Formula & System & Functional & Remark & Result \\
\hline
Y-doped layered hexagonal GaN (33.3% of cation sites, layers held flat) & on a wurtzite-phase (0001) template at +1% epitaxial strain, single quasirandom Ga$_{32}$Y$_{16}$N$_{48}$ supercell & r²SCAN+rVV10 & - & effective coordination number (ECN) of Ga 3.3; average bond length l$_{av}$ of Ga 1.914 Å; effective coordination number (ECN) of Y 4.3; average bond length l$_{av}$ of Y 2.222 Å; effective coordination number (ECN) of N 3.0; average bond length l$_{av}$ of N 1.963 Å \\
Ga-doped layered hexagonal AlN (83.3% of cation sites, layers held flat) & no applied stress, one SQS realization with cell contents Ga$_{40}$Al$_8$N$_{48}$ & r²SCAN+rVV10 & - & effective coordination number (ECN) of Ga 3.6; average bond length l$_{av}$ of Ga 1.941 Å; effective coordination number (ECN) of Al 4.1; average bond length l$_{av}$ of Al 1.932 Å; effective coordination number (ECN) of N 3.7; average bond length l$_{av}$ of N 1.940 Å \\
layered hexagonal GaN with buckling suppressed by constraint & lattice-matched in plane to wurtzite (0001), biaxially strained by +2% & r²SCAN+rVV10 & - & effective coordination number (ECN) of Ga 3.1; average bond length l$_{av}$ of Ga 1.880 Å; effective coordination number (ECN) of N 3.1; average bond length l$_{av}$ of N 1.880 Å \\
anatase TiO$_2$ co-doped with 1 Ga and 1 Sb on Ti sites per 8 formula units & most stable configuration found, cell and ions fully relaxed, P$\bar{4}$2m symmetry & r²SCAN+rVV10 & not checked against measurements & ECN of Ga 5.9; maximum displacement of gallium atoms from their ideal sites 0.00 Å; mean distance between antimony and its coordinating neighbours 1.975 Å; shortest Sb–X bond (X = any bonded atom) 1.960 Å; ECN of Sb 6; maximum displacement of antimony atoms from their ideal sites 0.00 Å \\
layered hexagonal GaN co-doped with 16.7 cat% Zn and 16.7 cat% Si, held flat & no applied stress, one SQS realization with cell contents Ga$_{32}$Zn$_8$Si$_8$N$_{48}$ & r²SCAN+rVV10 & - & effective coordination number (ECN) of Ga 3.6; average bond length l$_{av}$ of Ga 1.938 Å; effective coordination number (ECN) of Zn 3.6; average bond length l$_{av}$ of Zn 2.009 Å; effective coordination number (ECN) of Si 3.8; average bond length l$_{av}$ of Si 1.798 Å \\
polar orthorhombic (Pca21) Hf0.5Zr0.5O2 with Ga on 9.38% of the cation sites and V on 9.38% of the cation sites & stress-free, one quasi-random Hf13Zr13Ga3V3O64 cell & r²SCAN+rVV10 & - & effective coordination number (ECN) of Ga 4.8; average bond length l$_{av}$ of Ga 1.960 Å; effective coordination number (ECN) of Hf 6.3; average bond length l$_{av}$ of Hf 2.109 Å; effective coordination number (ECN) of Zr 6.4; average bond length l$_{av}$ of Zr 2.128 Å \\
layered hexagonal (held flat) GaN with Ca on 8.33% of the cation sites and Zr on 8.33% of the cation sites & stress-free, one quasi-random Ga40Ca4Zr4N48 cell & r²SCAN+rVV10 & - & effective coordination number (ECN) of Ga 3.6; average bond length l$_{av}$ of Ga 1.966 Å; effective coordination number (ECN) of Ca 4.7; average bond length l$_{av}$ of Ca 2.264 Å; effective coordination number (ECN) of Zr 4.5; average bond length l$_{av}$ of Zr 2.110 Å \\
sphalerite-type GaN with Ca and Ta occupying 33.3% and 16.7% of the cation sublattice, respectively & no applied stress, one SQS realization with cell contents Ga$_{24}$Ca$_{16}$Ta$_8$N$_{48}$ & r²SCAN+rVV10 & - & effective coordination number (ECN) of Ga 3.7; average bond length l$_{av}$ of Ga 1.965 Å; effective coordination number (ECN) of Ta 3.8; average bond length l$_{av}$ of Ta 1.940 Å; effective coordination number (ECN) of Ca 3.9; average bond length l$_{av}$ of Ca 2.303 Å \\
ZrO$_2$ in the tetragonal P42/nmc structure with Ga replacing 6.25% of the cations and F replacing 3.12% of the anions & no applied stress, one SQS realization with cell contents Zr$_{30}$Ga$_2$O$_{62}$F$_2$ & r²SCAN+rVV10 & - & effective coordination number (ECN) of Ga 4.0; average bond length l$_{av}$ of Ga 1.888 Å; effective coordination number (ECN) of Zr 6.5; average bond length l$_{av}$ of Zr 2.142 Å; effective coordination number (ECN) of O 3.1; average bond length l$_{av}$ of O 2.122 Å \\
polar orthorhombic (Pca21) Hf0.5Zr0.5O2 with Y on 6.25% of the cation sites, Ga on 6.25% of the cation sites and compensating vacancies on 3.12% of the O sites & stress-free, one quasi-random Hf14Zr14Y2Ga2O62 cell & r²SCAN+rVV10 & - & effective coordination number (ECN) of Ga 5.1; average bond length l$_{av}$ of Ga 1.969 Å; effective coordination number (ECN) of O 3.3; average bond length l$_{av}$ of O 2.123 Å \\
layered hexagonal (held flat) GaN with Sc on 41.7% of the cation sites & clamped to the wurtzite phase's (0001) plane at -3% biaxial strain, one quasi-random Ga28Sc20N48 cell & r²SCAN+rVV10 & - & effective coordination number (ECN) of Ga 3.1; average bond length l$_{av}$ of Ga 1.826 Å; effective coordination number (ECN) of Sc 3.8; average bond length l$_{av}$ of Sc 2.005 Å; effective coordination number (ECN) of N 3.1; average bond length l$_{av}$ of N 1.881 Å \\
polar orthorhombic (Pca21) Hf0.5Zr0.5O2 with Ga on 3.12% of the cation sites and Ta on 3.12% of the cation sites & stress-free, one quasi-random Hf15Zr15GaTaO64 cell & r²SCAN+rVV10 & - & effective coordination number (ECN) of Ga 5.5; average bond length l$_{av}$ of Ga 2.023 Å; effective coordination number (ECN) of Hf 6.7; average bond length l$_{av}$ of Hf 2.129 Å; effective coordination number (ECN) of Zr 6.7; average bond length l$_{av}$ of Zr 2.143 Å \\
zinc blende GaN with Mg on 4.17% of the cation sites and Si on 4.17% of the cation sites & stress-free, one quasi-random Ga44Mg2Si2N48 cell & r²SCAN+rVV10 & - & effective coordination number (ECN) of Ga 4.0; average bond length l$_{av}$ of Ga 1.943 Å; effective coordination number (ECN) of Si 4.0; average bond length l$_{av}$ of Si 1.774 Å; effective coordination number (ECN) of Mg 4.0; average bond length l$_{av}$ of Mg 2.026 Å \\
polar orthorhombic (Pca21) Hf$_{0.5}$Zr$_{0.5}$O$_2$ with Ga on 6.25% of the cation sites and compensating vacancies on 1.56% of the O sites & (111) film, biaxial strain ε = -1%, one quasi-random cation arrangement in a Hf$_{15}$Zr$_{15}$Ga$_2$O$_{63}$ cell & r²SCAN+rVV10 & - & effective coordination number (ECN) of Ga 4.9; average bond length l$_{av}$ of Ga 1.953 Å; effective coordination number (ECN) of Hf 6.7; average bond length l$_{av}$ of Hf 2.122 Å; effective coordination number (ECN) of Zr 6.5; average bond length l$_{av}$ of Zr 2.130 Å \\
indium-doped wurtzite GaN (16.7% of cation sites) & (0001) film, biaxial strain ε = +3%, one quasi-random cation arrangement in a Ga$_{40}$In$_8$N$_{48}$ cell & r²SCAN+rVV10 & - & effective coordination number (ECN) of Ga 4.0; average bond length l$_{av}$ of Ga 1.982 Å; effective coordination number (ECN) of In 4.0; average bond length l$_{av}$ of In 2.151 Å; effective coordination number (ECN) of N 3.9; average bond length l$_{av}$ of N 1.999 Å \\
Y-doped layered hexagonal GaN (16.7% of cation sites, layers held flat) & on a wurtzite-phase (0001) template at -2% epitaxial strain, single quasirandom Ga$_{40}$Y$_8$N$_{48}$ supercell & r²SCAN+rVV10 & - & effective coordination number (ECN) of Ga 3.2; average bond length l$_{av}$ of Ga 1.854 Å; effective coordination number (ECN) of Y 4.2; average bond length l$_{av}$ of Y 2.206 Å; effective coordination number (ECN) of N 2.9; average bond length l$_{av}$ of N 1.872 Å \\